Calculated properties

| compound | space group | case | theory | remark | result |
|---|---|---|---|---|---|
| PI3 | R-3 | -1.5% uniaxial strain along [1-100] | DFT (LDA) | doubtful: this method may have relaxed the cell to another structure than the given one | energy relative to the unstrained cell 0.999 meV/atom; uniaxial stress, positive in tension -0.647 GPa |
| LaGaO3 (lanthanum gallate) | #74 | under biaxial strain of +1.5% in the (010) plane | r²SCAN+D4 | - | energy relative to the unstrained cell 5.376 meV/atom; mean in-plane stress, positive in tension 4.823 GPa |
| Ga6Te3Se2S | - | atomically thin sheet, εxx = +6%, other strain components zero, x ∥ shortest lattice vector | DFT (PBE) | - | energy relative to the unstrained cell 19.94 meV/atom; uniaxial stress, positive in tension 3.055 N/m |
| PtNi3Ge2Si2 | Pm | +3% uniaxial strain along [001], other dimensions held | MACE-MPA-0 (machine-learned potential) | - | energy relative to the unstrained cell 6.824 meV/atom; uniaxial stress, positive in tension 5.141 GPa |
| CuF2 | Pbca | +1% uniaxial strain along [100] | MACE-MPA-0+D3(BJ) (machine-learned potential) | - | energy relative to the unstrained cell 0.216 meV/atom; uniaxial stress, positive in tension 0.600 GPa |
| Pb3Si5 | Pmm2 | +0.5% uniaxial strain along [100] | MACE-MPA-0 (machine-learned potential) | - | energy relative to the unstrained cell 0.086 meV/atom; uniaxial stress, positive in tension 0.192 GPa |
| wurtzite zinc oxide | #186 | [0001] axis strained uniaxially by -1% | DFT (PBE) | - | energy relative to the unstrained cell 0.575 meV/atom; uniaxial stress, positive in tension -1.341 GPa |
| MgZnO2 | R-3m | +3% uniaxial strain along [0001] | DFT (PBE) | - | energy relative to the unstrained cell 7.049 meV/atom; uniaxial stress, positive in tension 7.940 GPa |
| HfO2 (hafnium oxide) | #29 | [100] axis strained uniaxially by +2% | CHGNet 0.3.0+D3(BJ) (machine-learned potential) | - | energy relative to the unstrained cell 3.193 meV/atom; uniaxial stress, positive in tension 4.264 GPa |
| cubic SrTiO3 | Pm-3m | +2% biaxial strain in the (001) plane | DFT (PBEsol) | doubtful | energy relative to the unstrained cell 10.33 meV/atom |
| Cs3CuO | #194 | [1-100] axis strained uniaxially by +0.5% | DFT (PBEsol) | - | energy relative to the unstrained cell -0.050 meV/atom |
| Ba3GeO5 | #140 | under biaxial strain of +1.5% in the (001) plane | DFT (PBE) | - | energy relative to the unstrained cell 1.955 meV/atom; mean in-plane stress, positive in tension 1.240 GPa |
| wurtzite ZnS | P63mc | +1% biaxial strain in the (0001) plane | PET-MAD-S 1.6 (machine-learned potential) | - | energy relative to the unstrained cell 1.816 meV/atom; mean in-plane stress, positive in tension 1.469 GPa |
| perovskite barium stannate | - | [001] axis strained uniaxially by -0.5% | revPBE | doubtful: it includes the strain energy of another functional's geometry | energy relative to the unstrained cell 0.581 meV/atom |
| LaMnSi2 | Cmcm | +3.6% biaxial strain in the (100) plane | SevenNet-l3i5 (machine-learned potential) | - | energy relative to the unstrained cell 20.85 meV/atom; mean in-plane stress, positive in tension 4.667 GPa |
| ordered Mg0.375Cd0.375Zn0.25O | #25 | +3% equibiaxial strain in (001), other strain components zero | MACE-MPA-0 (machine-learned potential) | - | energy relative to the unstrained cell 18.15 meV/atom; mean in-plane stress, positive in tension 7.958 GPa |